amorphous Al2O3 on amorphous InGaZnO4, O atom (bonded to 2 Al at 1.76 to 1.84 Å and 1 Zn at 2.03 Å; 0.3 Å into the amorphous Al2O3 from the interface) in a stack / HSE06 ΔSCF (remark: atoms' shifts narrowly missed their lab check; one small model of the interface) / O 1s binding energy shift relative to the average inside the amorphous Al2O3: -0.29 eV
MgZnO2 (Pmc21) with Al on 12.5% of the Zn sites (2.6×10²¹ cm⁻³), ordered alloy, periodic array of neutral dopants, at the undoped r2SCAN lattice, no spin-orbit coupling / TASK on r²SCAN geometries (remark: not checked against measurements) / EF − E_CBM of the pure host at equal electron concentration with a homogeneous compensating background charge: 1.511 eV
NF3 on the bare In0.5Ga0.5As(110) surface, coverage 0.69 per nm², reacted: split into NF2 (on As) and F (on Ga and In), 1 F-N bond opened / RPBE-D3//r²SCAN+rVV10 (remark: the same calculation in r2SCAN+rVV10 missed its lab check; the alloy is an ordered stand-in; other products may be lower) / ΔE_ads, reactive, from the gas phase (exothermic < 0): -2.15 eV
an O vacancy with added Cl near the interface of orthorhombic Hf0.5Zr0.5O2(100) on amorphous Al2O3, 0.7 Å into the amorphous Al2O3 from interface 1 / HISS (remark: one site in one model; a lower structure may be missing; not checked against measurements) / binding energy (positive if bound) relative to a free Cl atom (Fermi level at the VBM of orthorhombic Hf0.5Zr0.5O2): -2.07 eV / binding energy (positive if bound) relative to a free Cl atom (Fermi level at mid-gap of orthorhombic Hf0.5Zr0.5O2): 1.15 eV
ligand-exchange pathway from TaHF4 + BH3 to TaH2F3 + BH2F in the gas phase / r²SCAN-D4//ωB97X-D3(BJ) (remark: not checked against measurements) / ΔHr(T = 298 K): 42.3 kJ mol⁻¹
bare W(110), Co atom (bonded to 7 C, and to W of the surface) of intact adsorbed CoCp(CO)2, coverage 0.88 per nm² / r²SCAN+rVV10 (remark: at best metastable, as a reacted form is lower) / shortest Co–C bond length: 1.92 Å / largest bonded Co–C distance: 2.09 Å / Co–W bond length to the surface: 2.60 Å / height z (z = 0 at the top heavy atom of the adsorbate-free surface): 2.2 Å
O vacancy near the interface of monoclinic ZrO2(001) on amorphous SiO2, 1.9 Å deep in the a-SiO2 layer measured from interface 2, bonded to 2 Si / TASK (remark: one site in one model; a metastable level in HSE06; the same calculation in HSE06 missed its lab check) / ε(+1/0) − E_VBM (monoclinic ZrO2): 0.75 eV
gas-phase dissociative electron attachment e⁻ + MnCp(CO)2(CNMe) → MnCp(CO)2 + CNMe⁻ (as loosely held pieces), CNMe: methyl isocyanide / ωB97M-V//ωB97X-D3(BJ) (remark: not checked against measurements; the double hybrid and the other functionals disagree; a ground state's spin is unsure) / minimum energy thermochemically required for the reaction at 0 K: 2.04 eV